Crystal  Symmetry  Case  Theory  Remark  Result
cubic PtLi7  Fm-3m, #225  (001)-plane biaxial strain: +3%, cell clamped out of plane  DFT (LDA)  doubtful: the k-mesh, or the interpolation on it, may be too coarse  density of states within about 0.2 eV of the Fermi level 0.361 states/eV per atom
monoclinic SeTe  C2/m, #12  -1% isotropic strain within the (001) plane  rev-vdW-DF2  -  density of states within about 0.2 eV of the Fermi level 0.305 states/eV per atom; mean Fermi velocity 7.875 10⁵ m/s; energy relative to the unstrained cell 0.796 meV/atom; mean in-plane stress, positive in tension -0.502 GPa
monoclinic ordered Pd4Te0.5Se0.5  C2, #5  -1% isotropic strain within the (001) plane  hybrid DFT (HSE06)  -  density of states within about 0.2 eV of the Fermi level 0.484 states/eV per atom
hexagonal V3Se4Te2  P-6m2, #187  -  HSE06+D3(BJ)  -  density of states within about 0.2 eV of the Fermi level 0.096 states/eV per atom; spin polarisation near the Fermi level -33.77 %; largest spin moment on one atom 1.441 μB
face-centered cubic metallic rhodium  -  -  LDA (VWN)  -  density of states within about 0.2 eV of the Fermi level 1.281 states/eV per atom; mean Fermi velocity 6.243 10⁵ m/s
monoclinic Ni7Cu2  C2/m, #12  same cell size and shape as Pd7Cu2  DFT-PBEsol  -  density of states within about 0.2 eV of the Fermi level 1.915 states/eV per atom; spin polarisation near the Fermi level -78.52 %; largest spin moment on one atom 0.682 μB
monoclinic Ag2HgPbS2Te2  C2, #5  -  OFR2  -  density of states within about 0.2 eV of the Fermi level 0.216 states/eV per atom
trigonal TiSnTaSe6  P3m1, #156  -  optB88-vdW  -  density of states within about 0.2 eV of the Fermi level 0.348 states/eV per atom